{"compound": "Zr6Ta2O17", "space_group": "Ima2", "system": "temperature: 300", "method": "HSE06", "four-phonon scattering fraction for heat-carrying phonons at 300 K (BTE, HSE06) [%]": 4.4, "phonon MFP at 50% of cumulative κ_L at 300 K from the HSE06 Boltzmann transport equation [nm]": 14.4}
{"compound": "Tl2MgNiAl10F36", "space_group": "P-1", "system": "temperature: 300", "method": "HSE06", "four-phonon scattering fraction for heat-carrying phonons at 300 K (BTE, HSE06) [%]": 10.5, "phonon MFP at 50% of cumulative κ_L at 300 K from the HSE06 Boltzmann transport equation [nm]": 2.4}
{"compound": "MgMn4Be10As10", "space_group": "C2/m", "system": "temperature: 300", "method": "HSE06", "four-phonon scattering fraction for heat-carrying phonons at 300 K (BTE, HSE06) [%]": 13.5, "phonon MFP at 50% of cumulative κ_L at 300 K from the HSE06 Boltzmann transport equation [nm]": 18.0}
{"compound": "MnIr2Se4", "space_group": "Fd-3m", "system": "temperature: 300", "method": "HSE06", "four-phonon scattering fraction for heat-carrying phonons at 300 K (BTE, HSE06) [%]": 4.2, "phonon MFP at 50% of cumulative κ_L at 300 K from the HSE06 Boltzmann transport equation [nm]": 234.1}
{"compound": "NiMn(BO3)2", "space_group": "R-3", "system": "temperature: 300", "method": "HSE06", "four-phonon scattering fraction for heat-carrying phonons at 300 K (BTE, HSE06) [%]": 4.2, "phonon MFP at 50% of cumulative κ_L at 300 K from the HSE06 Boltzmann transport equation [nm]": 56.8}
{"compound": "Co3CrO6", "space_group": "R3", "system": "temperature: 300", "method": "HSE06", "four-phonon scattering fraction for heat-carrying phonons at 300 K (BTE, HSE06) [%]": 1.1, "phonon MFP at 50% of cumulative κ_L at 300 K from the HSE06 Boltzmann transport equation [nm]": 137.5}
{"compound": "GaCrF6", "space_group": "P312", "system": "temperature: 300", "method": "HSE06", "four-phonon scattering fraction for heat-carrying phonons at 300 K (BTE, HSE06) [%]": 5.7, "phonon MFP at 50% of cumulative κ_L at 300 K from the HSE06 Boltzmann transport equation [nm]": 50.4}
{"compound": "MgMnO3", "space_group": "R-3", "system": "temperature: 300, grain: 20", "method": "HSE06", "four-phonon scattering fraction for heat-carrying phonons at 300 K (BTE, HSE06) [%]": 4.4, "phonon MFP at 50% of cumulative κ_L at 300 K from the HSE06 Boltzmann transport equation [nm]": 55.7}